Calculated properties

EAM (force field) predicts that FeCo2Pd (space group P4mm) has an elastic modulus C44 of 98.53 GPa.

PBE predicts that TlGaTe2 (thallium gallium telluride) (space group I4/mcm) has an elastic modulus C44 of 11.87 GPa, a max. Γ phonon freq. (computed cell) of 211.4 cm-1, an isotropic Poisson ratio (VRH) of 0.268, a longitudinal wave velocity of the polycrystalline aggregate of 2.326 km/s, a S-wave velocity of the polycrystalline material of 1.309 km/s and a Debye characteristic temperature from elastic data of 136.1 K. Experimentally, it has a Debye temperature of 155 K (TlSe type).

PET-MAD-S 1.6 (machine-learned potential) gives In2Ga4AlSb7 (space group R3m) an elastic modulus C44 of 21.65 GPa, an isotropic Poisson ratio (VRH) of 0.271 and a HV (empirical estimate) of 3.758 GPa.

PBEsol gives Si2CSn (space group I-42d) an elastic modulus C44 of 94.33 GPa, a max. Γ phonon freq. (computed cell) of 673.8 cm-1, an isotropic Poisson ratio (VRH) of 0.249, a longitudinal wave velocity of the polycrystalline aggregate of 6.660 km/s, a S-wave velocity of the polycrystalline material of 3.847 km/s and a Debye characteristic temperature from elastic data of 497.6 K.

MACE-MPA-0 (machine-learned potential) gives Ti7C3N4 (space group R3m) an elastic modulus C44 of 207.5 GPa and an isotropic Poisson ratio (VRH) of 0.215.

PBEsol predicts that NaGaTe2 (space group I4/mcm) has an elastic modulus C44 of 11.40 GPa and an isotropic Poisson ratio (VRH) of 0.320.

rigid-ion Morse (force field) gives Mg3ZnSn2Si2O12 (space group R3) an elastic modulus C44 of 45.97 GPa, a max. Γ phonon freq. (computed cell) of 832.4 cm-1, a ΔE_mix vs. R3 Zn2SnSiO6 and R3 Mg2SnSiO6 of -1.433 meV per atom, an isotropic Poisson ratio (VRH) of 0.306, a longitudinal wave velocity of the polycrystalline aggregate of 7.081 km/s and a S-wave velocity of the polycrystalline material of 3.745 km/s.

PBE predicts that Ge3Sn3N8 (space group R-3m) has an elastic modulus C44 of 97.96 GPa, a max. Γ phonon freq. (computed cell) of 763.4 cm-1, an isotropic Poisson ratio (VRH) of 0.249, a HV (empirical estimate) of 16.40 GPa, a longitudinal wave velocity of the polycrystalline aggregate of 6.907 km/s and a S-wave velocity of the polycrystalline material of 3.994 km/s.

MACE-MPA-0 (machine-learned potential) gives ScCdInO4 (space group R3m) an elastic modulus C44 of 25.29 GPa, an isotropic Poisson ratio (VRH) of 0.374, a longitudinal wave velocity of the polycrystalline aggregate of 5.575 km/s, a S-wave velocity of the polycrystalline material of 2.497 km/s and a Debye characteristic temperature from elastic data of 346.2 K.

PET-OMAD-S (machine-learned potential) predicts that Ti3Nb2N5 (space group I4/mmm) has an elastic modulus C44 of 111.2 GPa.

SevenNet-l3i5 (machine-learned potential) predicts that HfZrGe2O8 (space group I-4) has an elastic modulus C44 of 67.32 GPa, an isotropic Poisson ratio (VRH) of 0.325, a longitudinal wave velocity of the polycrystalline aggregate of 6.792 km/s, a S-wave velocity of the polycrystalline material of 3.456 km/s and a Debye characteristic temperature from elastic data of 523.1 K.

SevenNet-0 (machine-learned potential) predicts that KAgIn2Se2 (space group P-3m1) has an elastic modulus C44 of 11.84 GPa.

MACE-MPA-0 (machine-learned potential) gives In5PAsSb3 (space group R3m) an elastic modulus C44 of 15.74 GPa.

PBE predicts that CdHgSSe (space group P3m1) (remark: doubtful) has an elastic modulus C44 of 12.29 GPa, an isotropic Poisson ratio (VRH) of 0.363, a longitudinal wave velocity of the polycrystalline aggregate of 3.260 km/s, a S-wave velocity of the polycrystalline material of 1.513 km/s and a Debye characteristic temperature from elastic data of 166.2 K.

PBE gives WN2 (space group P-6m2) an elastic modulus C44 of 226.8 GPa, an isotropic Poisson ratio (VRH) of 0.229, a longitudinal wave velocity of the polycrystalline aggregate of 7.366 km/s, a S-wave velocity of the polycrystalline material of 4.368 km/s and a Debye characteristic temperature from elastic data of 677.8 K.

PET-MAD-S 1.6+D3(BJ) (machine-learned potential) predicts that Mg2SnSiN4 (space group I-4) has an elastic modulus C44 of 137.0 GPa.